First-principles data

Formula & Space group & Functional & Mean Bader effective charge QB of Y [e] & Mean Bader effective charge QB of Mg [e] & Mean Bader effective charge QB of Pd [e] \\
\hline
YMg5Pd & Cmcm & r²SCAN & 1.46 & 0.48 & -3.84 \\